1. B4 ZnO, Au_Zn defect, q = +1, Au displaced from the lattice site, without electron-phonon scattering, isotropic average: PBEsol (partly with r2SCAN force constants) + T-matrix and Boltzmann transport (remark: the same calculation in r2SCAN missed its lab check on dopants that give free carriers; the defect's scattering is probably a little low; sensitive to a small gap between the defect's levels) lattice thermal conductivity (LTC) with 1 × 10^17 defects/cm^3 at T = 300 K 46.3 W m-1 K-1, κ_lat(300 K) at a defect concentration of 1×10¹⁸ cm⁻³ 45.6 W m-1 K-1, lattice thermal conductivity at 300 K for a defect concentration of 1 × 10¹⁹ cm⁻³ 40.4 W m-1 K-1, κL at 300 K with 1 × 10²⁰ defects/cm³ 25.5 W m-1 K-1, kL (300 K, defect conc. 1e21 cm⁻³) 9.49 W m-1 K-1
2. wurtzite GaN (P63mc, hexagonal), nearest-neighbor Mg_Ga–Mg_Ga pair, charge -1, spin 1/2, about Cs symmetry, nucleus: Mg with 4 N at 2.00 to 2.14 Å, part of the defect, 2.14 Å from the atom with the most spin: r2SCAN on HSE06 geometries CQ(²⁵Mg) 12.2 MHz, spin-up minus spin-down electron count in the atom's Voronoi cell 0.012 electrons
3. clean AlN(10-10), surface Al atom (bonded to H and 3 N; 0.1 Å below the adsorbate-free surface's top heavy atom) beside intact adsorbed SiH3(NMe2), adsorbed at an areal density of 1.08/nm²: r2SCAN ΔSCF on r2SCAN+rVV10 geometries (remark: its lab check passed, but had no case like this; at best metastable, as a reacted form is lower) ΔEB(Al 2p3/2) relative to the substrate line -0.15 eV, initial-state contribution to the Al 2p3/2 core-level shift relative to the substrate peak -0.17 eV, final-state (screening) contribution to the Al 2p3/2 binding energy shift from the substrate line 0.02 eV
4. MgZnSe2 (P-4m2, tetragonal), Ru_Zn defect, chemically ordered alloy: DD-RSH-CAM Ru–Se nearest-neighbour bond length for charge -1 2.57 angstrom, ruthenium displacement from the lattice site in the -1 charge state 0.00 angstrom
5. clean TiN(100), Cl atom (bonded to Ti of the surface; one of 2 alike) of reacted WCl6 (split into Cl4W (on N and Ti) and 2 × Cl (on Ti)), adsorbed at an areal density of 0.86/nm²: RPBE ΔSCF on r2SCAN+rVV10 geometries (remark: not checked against measurements; other products may be lower) Cl 2p3/2 BE shift (after adding the work function of the surface without adsorbates, reference: Cl attached to W in WCl6 vapor) -5.14 eV
6. distorted, bare (100) slab of cubic TaN, surface N atom (bonded to 5 Ta, and to Zr of the adsorbate; 0.6 Å below the adsorbate-free surface's top heavy atom) beside intact adsorbed ZrCl4, adsorbed at an areal density of 0.65/nm²: r2SCAN+rVV10 (remark: the thin slab distorts; the surface is metastable, as it has a lower form) shortest N–Ta bond 2.19 angstrom, longest N–Ta bond 2.27 angstrom, N–Zr bond length to the adsorbate 2.17 angstrom
7. Ti substituting for Al at the coincidence interface of RuAl(110) with Ti-terminated TiN(111), substituting on the most compressed Al site, one solute atom per 1.64 nm², matched at 13:21 surface cells, rotated by 11.3°, TiN strained by 1.7% and -1.2%: DFT (r2SCAN) (remark: not checked against measurements; an idealized interface, with no sites tried inside the TiN) E_seg relative to a substitutional site in bulk RuAl (negative if bound) 0.14 eV
8. reaction MoH2Cp2* + O* → MoH2(cyclo[CCHCHCHCH])(Cp)* + OH* on Mo(321) precovered with 10.8 O per nm², slab area 1.67 × 10⁻¹⁴ cm² per cell: rev-vdW-DF2 (remark: the barrier may be far too high, as the path may not begin at the reactant's lowest pose) stretched C-H bond length in the TS geometry (bond breaking) 1.54 angstrom, H-O separation at the saddle point for the nascent bond 1.25 angstrom, imaginary frequency of the transition state (magnitude, rigid slab) 1519 1/cm, net Bader charge of the adsorbate at the transition state -1.86 e, zero-point energy correction to the forward activation energy -0.11 eV
9. HfO2, knocked-on hafnium atom, monoclinic baddeleyite, a < b < c, β = 99°, bonded to 7 O, 192-atom supercell at 0 K, recoil along [0.39 -0.19 -1], 57° from pointing at a bonded neighbour, impact parameter 1.2 Å to the O atom 3.5 Å ahead, single trajectory at 42.8 eV recoil energy: r2SCAN molecular dynamics (remark: may be off, as a trajectory didn't conserve energy well) primary knock-on atom (PKA) kinetic energy Ek at a simulation time of 9.58 fs 39.27 eV, primary knock-on atom (PKA) kinetic energy Ek at a simulation time of 12.94 fs 37.67 eV, primary knock-on atom (PKA) kinetic energy Ek at a simulation time of 18.12 fs 36.17 eV, primary knock-on atom (PKA) kinetic energy Ek at a simulation time of 27.06 fs 34.26 eV, primary knock-on atom (PKA) kinetic energy Ek at a simulation time of 41.68 fs 16.87 eV, primary knock-on atom (PKA) kinetic energy Ek at a simulation time of 60.88 fs 7.32 eV
10. F diffusion along the Σ17 (530)[001] symmetric tilt grain boundary in bcc W: DFT (PBEsol) (remark: the same calculation in r2SCAN missed its lab check) energy barrier for interstitial fluorine migration parallel to [001] 0.61 eV, energy barrier for interstitial fluorine migration parallel to [3-50] 1.66 eV
11. unmodified anatase TiO2(001), etch step *TiCl2 + HCl(g) → *TiCl2-Cl + H (on 1 O) (HCl splitting its H-Cl bond; once the site has reacted with 2 HCl), periodic surface cell, 1.28 nm² in area: r2SCAN+rVV10 (remark: the reference surface relaxed to a lower form; the surface is metastable, as it has a lower form) difference in zero-point energy between the transition state and the adsorbed state (TS minus adsorbed) -0.04 eV, ΔZPE‡ (separated reactants → TS) 0.00 eV, zero-point energy contribution to the adsorption energy prior to reaction 0.04 eV, zero-point energy correction to the reaction energy, from separated reactants to product 0.13 eV
12. amorphous In-Ga-O with In:Ga = 2:1, In atom (with a share of the trapped electrons; neighbours O at 2.17, 2.23, 2.23 and 2.28 Å; nearest metal In at 3.07 Å; 5.59 Å from the defect) at interstitial H (charge -1; as a hydroxyl; nearest metals In at 2.6 Å, In at 2.6 Å, Ga at 2.8 Å, Ga at 2.9 Å and In at 2.9 Å): DFT (r2SCAN) (remark: not checked against measurements; a learned potential made the glass; it may ionize in a larger cell; metals trap two of the electrons, and in HSE06 such forms are almost never as stable as charge +1; includes a lasting rearrangement of the glass; without the cell's charged background, about 0.2 eV higher per unit of positive charge; with the core hole its sign may differ) ΔEB(In 1s, initial state) with respect to the pristine-film In average 0.20 eV, In 1s BE shift (initial state only, same atom, defective minus pristine) 0.63 eV
13. scandium-doped Hf0.5Zr0.5O2 in the polar Pca2_1 phase, Sc on 12.5% of cation sites with compensating V_O on 3.12% of O sites, biaxially strained (0%) (111) film, single Hf14Zr14Sc4O62 SQS, coherent polarization reversal, O-crossing path through Pbcm (cation planes traversed): HSE06 on r2SCAN+rVV10 geometries theoretical Eg (at the transition state) 4.73 eV
14. GaAs(110) clean surface, reaction PH3(g) → PH2* + H* (dissociative adsorption; PH2 goes to the In atom and H to the As atom) at two bonded surface atoms (bare In and bare As), slab model with a 1.35 nm² lateral cell: r2SCAN+rVV10 d(P–In) at the TS (bond formed) 2.57 angstrom, d(H–As) at the TS (bond formed) 1.73 angstrom, transition-state interatomic distance of the P–H bond broken in the reaction 1.85 angstrom, lower bound on the imaginary frequency of the transition state 830 1/cm
15. amorphous In-Zn-O with In:Zn = 1:5, O atom (bonded to 4 Zn; 3.13 Å from the defect) at an O vacancy (charge 0; the missing O was bonded to 2 In and 2 Zn; nearest metals In at 1.2 Å, Zn at 2.0 Å, In at 2.5 Å, Zn at 2.7 Å and Zn at 3.6 Å): DFT (r2SCAN) (remark: not checked against measurements; a learned potential made the glass; with the core hole its sign may differ) ΔEB(O 1s, initial state) with respect to the pristine-film O average 0.14 eV, O 1s BE shift (initial state only, same atom, defective minus pristine) 0.11 eV
16. GaAlSb2 (P-4m2, tetragonal), Si_Al defect, chemically ordered alloy: r2SCAN+rVV10 Bader charge of the Si atom in charge state +1 0.21 e